First-principles data

We ran HSE06-D3(BJ)//r2SCAN+rVV10 on the reaction O-[C6H15Si]* + MoCl5 → O-MoCl4* + [C6H15Si]Cl at a full inhibitor layer of butyl(dimethylamino)dimethylsilane (bound by SiMe2(nBu)(NMe2) + H* → SiC6H15* + C2H7N; 2.1 per nm²), less one molecule per cell, on OH-terminated amorphous SiO2 (4.1 OH nm⁻²) (simulation cell cross-section 1.45 nm²) (remark: not checked against measurements; one patch of a glass that a learned potential made; the slab has a lower form) and found that its transition-state energy relative to the separated reactants is 1.40 eV, its transition-state energy relative to the adsorbed state is 2.28 eV, its energy of the adsorbed products relative to the separated reactants is -0.11 eV and its reaction energy between isolated reactants and isolated products is 0.05 eV.
When the reaction Al-O + H2S → Al-SH + H-O of one molecule with one Al-O bond in Al2O3 with an amorphous structure (a single typical 1.82 Å bond between the attacked Al (bound to 5 O) and the leaving O (bound to 3 Al, angles to the bond 118° and 132°)) is calculated with r2SCAN+rVV10 (remark: barely checked against measurements; a learned potential made the glass; other bonds change too; probably about 0.2 eV too low, to judge by coupled cluster on molecules; the search is unsure in glasses with a metal; the attacked bond doesn't fully break; includes a lasting rearrangement of the glass), the TS energy (relative to the isolated molecule and bare glass) is 4.42 eV.
When the reaction [C4H9S]* + MoCl5 → Cl* + [C4H9S]MoCl4* at a full inhibitor layer of butanethiol (bound by BuSH → C4H9S* + ½ H2; 5.9 per nm²) on bare Mo(110) (1.54 nm² cell) is calculated with r2SCAN+rVV10 (remark: not checked against measurements; from a constrained structure, not a true saddle; the top may be a constrained point on the way into the layer), the transition-state energy relative to the separated reactants is 0.87 eV.
When the reaction [C5H6O2]H* + RuCpEt(CO)2 → [C5H6O2]Ru(C5H5)(CO)2* + C2H6 (RuCpEt(CO)2 = dicarbonyl(cyclopentadienyl)(ethyl)ruthenium) at a full inhibitor layer of acetylacetone (enol) (bound by Hacac → C5H7O2* + ½ H2; 2.5 per nm²) on bare Ru(0001) (1.57 nm² cell) is calculated with rev-vdW-DF2//r2SCAN+rVV10 (remark: not checked against measurements), the transition-state energy relative to the separated reactants is 1.40 eV, the transition-state energy relative to the adsorbed state is 2.09 eV and the energy of the adsorbed products relative to the separated reactants is 0.08 eV.
When the reaction [C5H13O2Si]* + Hf(MeCp)2Me(OMe) → Me* + [C5H13O2Si]Hf(MeCp)2(OMe)* (Hf(MeCp)2Me(OMe) = methoxo(methyl)bis(methylcyclopentadienyl)hafnium) at a full inhibitor layer of trimethoxy(propyl)silane (bound by Si(nPr)(OMe)3 + H* → SiC5H13O2* + CH4O; 2.5 per nm²) on OH-terminated amorphous HfO2 (6.7 OH nm⁻²) (simulation cell cross-section 1.19 nm²) is calculated with optB88-vdW//r2SCAN+rVV10 (remark: not checked against measurements; from a constrained structure, not a true saddle; one patch of a glass that a learned potential made), the transition-state energy relative to the separated reactants is 2.30 eV and the transition-state energy relative to the adsorbed state is 3.39 eV.
We ran optB88-vdW//r2SCAN+rVV10 on the reaction RuO4 → RuO4* (in which the surface's Si-N bond parts) at a full inhibitor layer of CF3COOH (bound by CF3COOH + NH2* → C2O2F3* + NH3; 3.4 per nm²) on amorphous Si3N4 with 4.3×10¹⁴ cm⁻² NH2 and 4.3×10¹⁴ cm⁻² NH (simulation cell cross-section 1.16 nm²) (remark: not checked against measurements; from a constrained structure, not a true saddle; its edge-sharing tetrahedra may be unusually reactive; one patch of a glass that a learned potential made; the slab has a lower form) and found that its transition-state energy relative to the separated reactants is 3.02 eV, its transition-state energy relative to the adsorbed state is 3.65 eV and its transition-state destabilization by the inhibitor (positive if raised), inhibited minus uninhibited surface at their respective best sites is 2.83 eV.
When the reaction HfCl4 → HfCl3* + Cl* at a full inhibitor layer of aniline (bound by aniline → C6H6N* + ½ H2; 3.9 per nm²) on clean (100) surface of copper (simulation cell cross-section 1.01 nm²) is calculated with optB88-vdW//r2SCAN+rVV10 (remark: not checked against measurements; the inhibitors move aside, over an unknown barrier; the top may be a constrained point on the way into the layer), the transition-state energy relative to the separated reactants is 0.17 eV, the transition-state energy relative to the adsorbed state is 0.91 eV and the transition-state destabilization by the inhibitor (positive if raised), inhibited minus uninhibited surface at their respective best sites is 1.02 eV.
When the reaction Hf(NMe2)4 → Hf(NMe2)3* + NMe2* (Hf(NMe2)4 = tetrakis(dimethylamido)hafnium) at a full inhibitor layer of butylphosphonic acid (bound by BuPO3H2 → PC4H10O3* + ½ H2; 5.4 per nm²) on bare W(110) (1.48 nm² cell) is calculated with optB88-vdW//r2SCAN+rVV10 (remark: not checked against measurements; a structure isn't fully relaxed; a surface atom is drawn up, over an unknown barrier; from a constrained structure, not a true saddle; its electronic state is in doubt; the inhibitors move aside, over an unknown barrier), the transition-state energy relative to the separated reactants is 10.54 eV, the transition-state energy relative to the adsorbed state is 11.52 eV and the transition-state destabilization by the inhibitor (positive if raised), inhibited minus uninhibited surface at their respective best sites is 13.51 eV.